First-principles data

[rVV10] TiSnSe4 (P2/c), sheet, 1 layer: cleavage energy = 0.40 J/m²
[DFT-LDA] MgCu2SiS3Se (Cm), As substituting for S (site 2 of 2), 1 in 12 (remark: doubtful: it includes the strain energy of another functional's geometry): substitution energy = 2.23 eV
[PET-OMAD-S (machine-learned potential)] rhombohedral CaZnPH (R-3m): lowest optical phonon at the zone centre (negative if imaginary) = 92.38 cm⁻¹
[MACE-MPA-0+D3(BJ) (machine-learned potential)] tetragonal potassium magnesium chloride (P4/mbm), neutral chlorine vacancy (2-fold site), 40-atom cell, from the pure elements: formation energy = 3.21 eV
[HSE] Ge4SSeTe2 (R3m), neutral Ge-on-S antisite, 32-atom cell, from the pure elements (remark: doubtful: it includes the strain energy of another functional's geometry): formation energy = 1.72 eV
[r²SCAN] tetragonal Ti4WCo3 (P4/mmm), (110) surface, 4.3 Å film: computed band gap = 0.00 eV
[rev-vdW-DF2] LiAuH2 (R-3m), (11-20) surface, 14.1 Å film (remark: doubtful: it includes the strain energy of another functional's geometry): surface energy = 0.49 J/m²
[DD-PBE0] alpha-cristobalite SiO2 (P41212), Be substituting for Si, 1 in 8: computed widest gap near the Fermi level = 4.347 eV, computed gap between filled and empty levels = 4.072 eV, net spin moment of the cell = 2 μB, largest spin moment on one atom = 0.431 μB [observed: undoped SiO2 (amorphous, fused silica): band gap = 9.0 eV (298 K)]
[r²SCAN+D3(BJ)-ATM] orthorhombic silver gallium oxide (Pna2_1), germanium-on-gallium substitution, 1 in 8 (remark: doubtful): substitution energy = 0.74 eV
[GGA-PBEsol] tetragonal Hf5Te4 (I4/m), (101) surface, 7.0 Å film: surface energy = 1.27 J/m²
[rVV10] trigonal Hf4SnS7Se3 (P3m1), bismuth-on-hafnium substitution (site 3 of 4), 1 in 12: substitution energy = 4.61 eV
[r²SCAN] Rb3Na6SbAs2O12 (I222): computed band gap = 3.67 eV
[r²SCAN+D3(BJ)-ATM] monoclinic Al8PAs5Sb2 (Cm), neutral aluminum vacancy (site 4 of 8), 32-atom cell, from the pure elements (remark: doubtful): formation energy = 3.51 eV
[r²SCAN] cubic V3Cr4W (Im-3m): density = 8.997 g/cm³, mean distance to the nearest neighbour = 2.537 Å, lattice constant a = 5.858 Å, mean distance from W to its 8 nearest neighbours = 2.537 Å, mean distance from Cr to its 8 nearest neighbours = 2.537 Å
[GGA-PBEsol] tetragonal CuAl2Se4 (I-42m): elastic constant C33 = 63.53 GPa, elastic constant C44 = 26.56 GPa, Poisson's ratio (Hill average) = 0.304, longitudinal speed of sound in a polycrystal = 3.867 km/s, transverse speed of sound in a polycrystal = 2.054 km/s, elastic Debye temperature = 241.8 K
[GGA-PBEsol] triclinic Cu2CdGeSSe3 (P1), mercury-on-cadmium substitution, 1 in 5: substitution energy = 0.70 eV
[r²SCAN+SOC] rhombohedral Ta3V3Nb (R-3) (remark: doubtful: it includes the strain energy of another functional's geometry): energy of mixing from Ta6Nb and V6Nb in the R-3 structure = 9.977 meV/atom
[DFT-LDA] trigonal silver aluminium sulfide (P3m1): median energy of the optical transitions = 5.182 eV
[N12] monoclinic SrClBr (Pm), neutral bromine vacancy (3-fold site), 24-atom cell (remark: doubtful: the moment doesn't fit the electron count, so bands are partly filled on this k-mesh): net spin moment of the cell = 0.591 μB, largest spin moment on one atom = 0.029 μB
[GGA-PBEsol] tetragonal Zr3Mn2Zn (P4/mmm), (101) surface, 12.1 Å film: surface energy = 2.02 J/m²
[GGA-PBEsol] Pd6NiAl2 (Fmmm): computed band gap = 0.00 eV
[r²SCAN] orthorhombic Ba2Ga3Si (Fmmm), germanium-on-silicon substitution, 1 in 4: lattice constant a = 8.692 Å, lattice constant b = 10.27 Å, lattice constant c = 15.04 Å, mean distance from the doped site to its 3 nearest neighbours = 2.541 Å, change in volume per atom = 0.408 %
[r²SCAN] orthorhombic Pb6SeTe5 (Pmmm), neutral lead vacancy (site 1 of 4), 24-atom cell: mean outward shift of the defect site's first shell of neighbours = 0.048 Å, largest shift of a host atom = 0.264 Å
[r²SCAN] Ta2Mn (I4/mmm), neutral Mn vacancy, 27-atom cell: mean outward shift of the defect site's first shell of neighbours = -0.045 Å, largest shift of a host atom = 0.045 Å
[mBJ] α-manganese(II) sulfate: computed band gap = 4.03 eV
[PBEsol+DMFT] rhombohedral Fe2Co2Ni (R3m): largest lasting moment of a d shell in the paramagnet = 1.832 μB, largest instantaneous moment of a d shell = 2.396 μB, mass enhancement of the quasiparticles = 3.105
[r²SCAN] hexagonal Mg2RhSi (P6_3/mmc), (10-10) surface, 7.2 Å film: work function = 3.73 eV
[GGA-PBEsol] Cs2CuMnCl6 (I4/mmm): largest spin moment on one atom = 3.705 μB
[GGA-PBEsol] MoRhCo2 (P3m1): formation energy = 0.09 eV per atom
[r²SCAN] tetragonal Na2LiPSe4 (I-4): volume = 24.8 Å³ per atom
[GGA-PBEsol] Mn5Fe, (010) film, about 11 Å thick (remark: doubtful): work function = 4.85 eV
[GGA-PBEsol] orthorhombic ordered Na0.5Li0.5O (Cmmm) (remark: doubtful: the cell and its end members may not have kept one structure): energy of mixing from LiO and NaO in the P42/mnm structure = 19.83 meV/atom